Calculated properties

DFT-r2SCAN predicts that YbRbBr3 (space group Pnma) has a magnetization M of 0.0 μ_B/atom.
r2SCAN+rVV10 gives AgBiCdF6 (space group P-6) a magnetization M of 0.0 μ_B/atom.
DFT-PBE predicts that Sc3Y7Ge6 (space group P-62m) has a magnetization M of 0.0 μ_B/atom.
DFT-r2SCAN predicts that Ca2NBr (space group R-3m) has a magnetization M of 0.0 μ_B/atom.
DFT-r2SCAN predicts that Au3Pd5Th6 (space group R3) has a magnetization M of 0.0 μ_B/atom.
DFT-r2SCAN gives Sn3AuBa (space group P4/nmm) a magnetization M of 0.0 μ_B/atom.
DFT-r2SCAN predicts that Th2K2P3F (space group R3m) has a magnetization M of 0.0 μ_B/atom.
DFT-r2SCAN predicts that ScZrAl (space group P63/mmc) has a magnetization M of 0.0 μ_B/atom.
HSE06+D3 predicts that SnCaI4 (space group Pmm2) has a magnetization M of 0.0 μ_B/atom.
r2SCAN+D4 predicts that AlSeBr (space group Pmn21) has a magnetization M of 0.0 μ_B/atom.
DFT-r2SCAN gives ScLuS3 (space group Pmmn) a magnetization M of 0.0 μ_B/atom.
r2SCAN+rVV10 gives TiSi2O6 (space group C2/c) a magnetization M of 0.0 μ_B/atom.
DFT-r2SCAN predicts that NbNi2BO6 (space group Pnma) has a magnetization M of 0.0 μ_B/atom.
DFT-r2SCAN gives Mo4Zn3Li2N8 (space group P-3m1) a magnetization M of 0.0 μ_B/atom.
rev-vdW-DF2 gives demicheleite-(Cl) (BiSCl) a magnetization M of 0.0 μ_B/atom.
r2SCAN+rVV10 predicts that Mn2CaSb2 (space group P-3m1) has a magnetization M of 0.0 μ_B/atom.
DFT-r2SCAN predicts that GaZn2LiO4 (space group Pc) has a magnetization M of 0.0 μ_B/atom.
DFT-r2SCAN predicts that SnYGe (space group Cmcm) has a magnetization M of 0.0 μ_B/atom.
r2SCAN+rVV10 gives AgLaSiS4 (space group I-4) a magnetization M of 0.0 μ_B/atom.
DFT-PBEsol gives Rh2SrSb2 (space group I4/mmm) a magnetization M of 0.0 μ_B/atom.
r2SCAN+rVV10 gives InNaGeTe4 (space group I-4) a magnetization M of 0.0 μ_B/atom.
DFT-HSE06 predicts that GaZnSiN3 (space group Cc) has a magnetization M of 0.0 μ_B/atom.
DFT-PBEsol predicts that Sn4Li11 (space group Pm-3m) has a magnetization M of 0.0 μ_B/atom.
r2SCAN+rVV10 gives Sn2TeSe (space group P21/m) a magnetization M of 0.0 μ_B/atom.
r2SCAN+rVV10 predicts that NbOF3 (space group Imm2) has a magnetization M of 0.0 μ_B/atom.
DFT-r2SCAN gives Y2Ru3Ge5 (space group Ibam) a magnetization M of 0.0 μ_B/atom.
DFT-r2SCAN predicts that Mn2LuB6 (space group Immm) has a magnetization M of 0.0 μ_B/atom.
DFT-HSE06 gives SrLaON (space group P4/mmm) a magnetization M of 0.0 μ_B/atom.
DFT-HSE06 predicts that ScSbO4 (space group P2/c) has a magnetization M of 0.0 μ_B/atom.
r2SCAN+rVV10 gives RbNaZnTe2 (space group Cccm) a magnetization M of 0.0 μ_B/atom.
r2SCAN+rVV10 predicts that Bi3IrRh2Zr3 (space group P3m1) has a magnetization M of 0.0 μ_B/atom.
HSE06+D3 gives Ba2OCN2 (space group R-3m) a magnetization M of 0.0 μ_B/atom.